| Compound | Case | Functional | Remark | Passivation reaction energy (negative if exothermic) exchanging atoms with N2 molecules and graphite (Fermi level at mid-gap of 4H-SiC) [eV] |
|---|---|---|---|---|
| C dangling bond (backed by three Si, a C adatom over a second-layer C) with N in place of the C near the interface of SiO2 on the polar faces of 4H-SiC | depth 0.4 Å in a-SiO₂ from interface 1, on Si-face 4H-SiC (0001) | r²SCAN | one site in one model; includes a wider rearrangement of the stack; not checked against measurements | -0.73 |